Simulation summary

amorphous SiO2 surface carrying 4.1 × 10¹⁴ OH/cm², band of the symmetric C-H stretch of CH2 bonded to C and N (the lower in wavenumber of 2 such; one mode per cell) at the reacting site before the step (O)2Hf(NEtMe)2* + H2O → (O)2Hf(NEtMe)(OH)* + HNEtMe (earlier: Hf(NEtMe)4 binds at O-H and loses NEtMe as HNEtMe, then the grafted group loses NEtMe as HNEtMe to another O-H), in-plane cell area of 1.5 nm² by rev-vdW-DF2 (remark: one small patch, and a learned potential made the glass) -> mean internuclear distance r of the bonds taking part in the stretch 1.112 angstrom
hydroxylated (0001) surface of α-Al2O3 at a bridging OH coverage of 15.3 nm⁻², band of the Al-O stretch of OH bonded to two Al and Ru (2 modes per cell) at the reacting site after the step O-H* + Ru(EtCp)2 → O-Ru(EtCp)* + EtCpH, in-plane cell area of 1.4 nm² by PBEsol (remark: the product may have lower forms) -> mean internuclear distance r of the bonds taking part in the stretch 1.850 angstrom
clean Ru(0001), band of the antisymmetric C-H stretch of CH3 bonded to three Ru (2 modes per cell) at the reacting site after the step InMe3 → InMe2* + Me*, in-plane cell area of 1.0 nm² by PBEsol (remark: the product may have lower forms) -> mean internuclear distance r of the bonds taking part in the stretch 1.133 angstrom
β-Si3N4(0001) with 6.0 NH2 and 6.0 NH per nm², band of the Si-N stretch of NH2 bonded to Si (2 modes per cell) at the reacting site before the step N-H* + SiMe2(NMe2)2 → N-SiMe(NMe2)2* + CH4, 1.5 nm² cell by PBEsol -> mean internuclear distance r of the bonds taking part in the stretch 1.732 angstrom
bare Ir(111), band of the symmetric Si-C stretch of CH3 bonded to Si (one mode per cell) at the reacting site after the step SiHMe3 → SiMe3* + H*, 1.0 nm² cell by r2SCAN+rVV10 (remark: the product may have lower forms) -> mean internuclear distance r of the bonds taking part in the stretch 1.881 angstrom, Cartesian interatomic force constant along the bond 13.5 eV/Å²
clean Mo(110), band of the symmetric Ru-C stretch of CH bonded to two C and Ru (mixed with the symmetric Mo-Ru stretch of Ru bonded to five C and four Mo; one mode per cell) at the reacting site after the step RuCp2 → Ru(C5H5)* + C5H5*, in-plane cell area of 1.1 nm² by PBEsol (remark: the product may have lower forms) -> mean internuclear distance r of the bonds taking part in the stretch 2.283 angstrom
Si(001)-2×1 with adsorbed H on all spectator sites, band of the Si-Cl stretch of Cl bonded to Si (mixed with the antisymmetric Si-C stretch of C bonded to four Si; 2 modes per cell) at the reacting site after the step SiH2Cl2(g) → SiH2Cl* + Cl* (at the two atoms of one dimer (bare Si and bare C)), in-plane cell area of 2.4 nm² by r2SCAN+rVV10 (remark: the product may have lower forms) -> mean internuclear distance r of the bonds taking part in the stretch 2.061 angstrom, Cartesian interatomic force constant along the bond 14.2 eV/Å²